First-principles data

r²SCAN+rVV10 run on shorted metal/ferroelectric/metal capacitor with P4mm BaTiO3 (001) on SrO-ended SrRuO3(001) (bottom) and under SrO-ended SrMoO3(001) (top), 17 cation planes thick, ending in TiO2, cubic perovskite SrRuO3 and cubic perovskite SrMoO3 strained to fit the film, abrupt single-domain model (remark: not checked against measurements) finished: lower principal strain of the bottom electrode to fit the film (positive if tensile) = 1.2 %, higher principal strain of the bottom electrode to fit the film (positive if tensile) = 1.2 %, lower principal strain of the top electrode to fit the film (positive if tensile) = -0.4 %, higher principal strain of the top electrode to fit the film (positive if tensile) = -0.4 %
r²SCAN+rVV10 run on shorted capacitor of wurtzite Al0.67Sc0.33N (0001) on Pt(111) and under Ti(0001), 8 cation planes thick, ordered alloy with zigzag chains of the rarer cation, fcc Pt and hcp Ti strained to fit the film, single domain (remark: not checked against measurements) finished: lower principal strain of the bottom electrode to fit the film (positive if tensile) = 1.3 %, higher principal strain of the bottom electrode to fit the film (positive if tensile) = 1.8 %, lower principal strain of the top electrode to fit the film (positive if tensile) = -3.7 %, higher principal strain of the top electrode to fit the film (positive if tensile) = -3.2 %